{"compound": "YbCmSe3", "space_group": "Cmcm", "method": "r2SCAN+rVV10", "g(EF) [per eV per atom]": 0.62}
{"compound": "Ni4AuSe8", "space_group": "F-43m", "method": "r²SCAN", "g(EF) [per eV per atom]": 0.63}
{"compound": "Au2Rb5Te", "space_group": "I4/mcm", "method": "r²SCAN", "g(EF) [per eV per atom]": 0.62}
{"compound": "ZnIr6Sc5", "space_group": "Immm", "method": "r²SCAN", "g(EF) [per eV per atom]": 0.29}